Computed values

Formula & Case & Theory & Remark & Enthalpy at 298 K relative to the separated reactants [kJ/mol] \\
\hline
reactant-complex minimum on the gas-phase potential energy surface for the oxidative addition RuCl2(CO)2 + SiH2Cl2 → Ru(SiH2Cl)Cl3(CO)2 & total electron spin 0 & ωB97M-V//ωB97X-D3(BJ) & not checked against measurements & -77.1 \\
reactant complex of the gas-phase oxidative addition Ru(Me-amd)2(CO) + HI → RuH(Me-amd)2I(CO) & singlet; Me-amd: N,N'-dimethylacetamidinate & PBE0-D3(BJ)//ωB97X-D3(BJ) & not checked against measurements & -50.7 \\
the product complex of the gas-phase ligand exchange NbH2F3 + SiH4 → NbH3F2 + SiH3F & singlet & ωB97M-V//ωB97X-D3(BJ) & not checked against measurements & -34.2 \\
the reactant complex of the gas-phase abstraction Ti(N(CH3)2)2Cl2 + H → Ti(CH3NCH2)(N(CH3)2)Cl2 + H2 & doublet & PBE0-D3(BJ)//ωB97X-D3(BJ) & not checked against measurements & -1.2 \\
exit-channel complex of the gas-phase MoOCl$_3$ + Al(C$_2$H$_5$)$_3$ → MoO(C$_2$H$_5$)Cl$_2$ + Al(C$_2$H$_5$)$_2$Cl ligand exchange & spin-1/2 state & PBE0-D3(BJ)//ωB97X-D3(BJ) & not checked against measurements & -198.3 \\
the reactant complex of the gas-phase ligand exchange ScBr3 + SiH(CH3)3 → ScHBr2 + SiBr(CH3)3 & singlet & r²SCAN-D4//ωB97X-D3(BJ) & not checked against measurements & -75.2 \\
exit-channel complex of the gas-phase RuHCl$_3$ + AlH$_3$ → RuH$_2$Cl$_2$ + AlH$_2$Cl ligand exchange & total electron spin 0 & ωB97M-V//ωB97X-D3(BJ) & not checked against measurements; a ground state's spin is unsure & -302.3 \\
an intermediate of the gas-phase ligand exchange WOF4 + TiCl4 → WOClF3 + TiCl3F & singlet, with both the old and the new bonds & PBE0-D3(BJ)//ωB97X-D3(BJ) & not checked against measurements & -20.3 \\
intermediate of the gas-phase protolysis Ti(N(CH3)2)3Cp + HI → Ti(N(CH3)2)2CpI + HN(CH3)2 & singlet state, with the old Ti-N and the new H-N as its only reacting bonds & ωB97M-V//ωB97X-D3(BJ) & not checked against measurements & -112.1 \\
reactant complex of the gas-phase ligand exchange Ru(C2H5)Cp(CO)2 + Al(CH3)3 → Ru(C2H5)(CH3)(CO)2 + Al(CH3)2Cp & total electron spin 0 & PBE0-D3(BJ)//ωB97X-D3(BJ) & not checked against measurements & -31.1 \\
product complex of the gas-phase ligand exchange MoO2I2 + Al(N(CH3)2)3 → MoO2(N(CH3)2)I + Al(N(CH3)2)2I & total electron spin 0 & r²SCAN-D4//ωB97X-D3(BJ) & not checked against measurements & -215.7 \\
prereaction complex for gas-phase formation of Nb(NH$_2$NH)(CH$_3$O)$_4$ and CH$_3$OH from Nb(CH$_3$O)$_5$ and N$_2$H$_4$ by protonolysis & total electron spin 0 & PBE0-D3(BJ)//ωB97X-D3(BJ) & not checked against measurements & -68.9 \\